crystal; space group; case; method; mean distance from Ba to its 8 nearest neighbours [Å]
ordered Ba0.5Sr0.5O2; #59; 2:2 superlattice; r²SCAN; 2.704